At the r2SCAN+rVV10 level, the reaction C3H9Si* → CH3* + C2H6Si* at a full inhibitor layer of (diethylamino)trimethylsilane (bound by SiMe3(NEt2) → C4H10N* + SiC3H9*; 1.3 per nm²) on clean molybdenum (110) surface (1.54 nm² surface unit cell) shows an atoms-in-molecules (AIM) charge of the reacting Mo atom at the transition state of 0.19 e, an atoms-in-molecules (AIM) charge of the reacting Si atom at the transition state of 1.43 e and an atoms-in-molecules (AIM) charge of the reacting C atom at the transition state of -0.49 e. At the r2SCAN+rVV10 level, the reaction MoCl4* + H2 → MoHCl3* + HCl on amorphous WO₃ with 4.1 OH/nm² (native-oxide model for W) after O-H* + MoCl₅ → O-MoCl₄* + HCl (1.46 nm² surface unit cell) (remark: one patch of a glass that a learned potential made; the precursor's own reaction is doubtful) shows an atoms-in-molecules (AIM) charge of the reacting Mo atom at the transition state of 2.19 e and an atoms-in-molecules (AIM) charge of the reacting Cl atom at the transition state of -0.29 e.